Calculated properties

formula; space group; system; functional; remark; result
GaB3N2P2; Pmm2, No. 25; -; GFN1-xTB (tight binding); "doubtful: it relaxed to a cell whose proportions differ from the given one's by over 8%; without LO-TO splitting"; highest zone-center phonon 1325 cm-1
ordered Sn0.5Si0.5O2; F-43m, No. 216; -; DFT-PBEsol; doubtful; hole mass (harmonic mean over directions) 2.486 m_e
ordered In0.5Al0.5Sb; R3m, No. 160; 4 GPa; DFT-PBE; -; change in volume -7.538 %
Sr2TiReO6; Fm-3m; -; DFT (r2SCAN); -; "density of states within about 0.2 eV of the Fermi level 0.274 states/eV per atom; spin polarisation near the Fermi level 33.38 %; largest spin moment on one atom 1.611 μB"